[DFT (r2SCAN)] Ti₂GaN [P6₃/mmc, hexagonal]: density of states within about 0.2 eV of the Fermi level = 0.400 states/eV per atom
[mBEEF] C₁₄H₁₀N₂ [P2₁/c, monoclinic] (remark: doubtful: it includes the strain energy of another functional's geometry): energy of formation = -0.04 eV/atom
[DFT (r2SCAN)] Ti₂Ag [I4/mmm, tetragonal]: volume = 17.1 Å³/atom
[DFT (r2SCAN)] CoPt₂Ni₈ [C2/m, monoclinic], (010) plane strained biaxially by +1%: density of states within about 0.4 eV of the Fermi level = 1.074 states/eV per atom, spin polarisation near the Fermi level = -70.69 %, largest spin moment on one atom = 2.043 μB